Computed values

Crystal & Case & Theory & Remark & Reaction energy of the ligand's uptake [eV] \\
\hline
6-coordinate surface site on α-AlF3(01-12) & reaction Al(dmae)* + F* + Hdmae(g) → Al(dmae)2* + HF(g) (dmae = 2-dimethylaminoethoxide) at a top Al atom (originally bonded to 6 F), in-plane supercell area: 1.92 nm2 & r2SCAN+rVV10 & not checked against measurements; crowded by its periodic images & -0.32 \\
Cl-terminated m-HfO2(-111) (9.2 Cl nm⁻²) & reaction Hf* + NH3(g) → Hf(NH3)* at a top Hf atom (originally bonded to 4 O and 3 Cl), in-plane supercell area: 1.31 nm2 & rev-vdW-DF2//r2SCAN+rVV10 & not checked against measurements; includes the strain of a crowded layer; may include a rearrangement of the surface & -1.80 \\
fluorinated α-Al2O3(0001) with 10.2 F/nm² & reaction Al(OCH3)2* + F* + Si(CH3)3(OCH3)(g) → Al(OCH3)3* + SiF(CH3)3(g) at a top Al atom (originally bonded to 3 F and 3 O), on a reconstructed surface, cell area 1.37 nm² & rev-vdW-DF2//r2SCAN+rVV10 & not checked against measurements; the starting site has a lower form; the surface has many rebuilt forms, and lower ones may exist & -0.43 \\
m-ZrO2(-111) fluorinated to 18.0 F per nm² & reaction Zr(CH3)* + F* + CH4(g) → Zr(CH3)2* + HF(g) at a top Zr atom (originally bonded to already come out onto the surface, 6.4 Å from its site, and has 6 F), on a reconstructed surface, cell area 1.33 nm² & r2SCAN+rVV10 & not checked against measurements; includes a rearrangement of the surface; the surface has many rebuilt forms, and lower ones may exist; the surface is metastable, as it has a lower form & 2.78 \\
(100) HfF4 with one additional HfF4 unit & reaction Hf* + F* + Hhfac(g) → Hf(hfac)* + HF(g) at the added Hf atom (originally bonded to 6 F), in-plane supercell area: 1.52 nm2 & rev-vdW-DF2//r2SCAN+rVV10 & not checked against measurements & -0.56 \\
β-phase ZrF4(100) & reaction ZrCl* + F* + SiCl4(g) → ZrCl2* + SiFCl3(g) at a top Zr atom (originally bonded to 6 F), in-plane supercell area: 1.54 nm2 & ωB97M-V//r2SCAN+rVV10 & not checked against measurements & -0.20 \\
adsorbate-free wurtzite ZnO(10-10) & reaction ZnCl2* + CO(g) → ZnCl2(CO)* at a top Zn atom (originally bonded to 3 O), in-plane supercell area: 1.34 nm2 & ωB97M-V//r2SCAN+rVV10 & not checked against measurements; a state may be metastable & -0.20 \\